Simulation summary

Q: What does r2SCAN on r2SCAN+rVV10 geometries give for a free-standing (101) film of 5 cation layers cut from tetragonal (P42/nmc) HfO2 (indexed on a 3.6 × 3.6 × 5.2 Å cell, bare) (remark: not checked against measurements)?
A: The E_rel of the parent crystal (reference: bulk monoclinic P21/c) is 147.5 meV per cation.

Q: What does PBEsol on r2SCAN+rVV10 geometries give for a Pca2_1 ZrO₂ (011) slab in vacuum (8 cation layers) (c-axis polarization, per 38 Å² cell: 2 extra OH⁻ on the positive side, 2 extra H⁺ on the negative side) (remark: not checked against measurements)?
A: The E_rel of the parent crystal (reference: bulk monoclinic P21/c) is 52.3 meV per cation.

Q: What does HSE06 on r2SCAN+rVV10 geometries give for a freestanding (100)-oriented nonpolar Pbcn Hf₀.₅Zr₀.₅O₂ thin film with a thickness of 2 cation layers (Miller indices referred to a 4.9 × 5.7 × 5.2 Å cell, alternating Hf and Zr planes, clean surface) (remark: not checked against measurements)?
A: The E_rel of the parent crystal (reference: bulk monoclinic P21/c) is 84.1 meV per cation.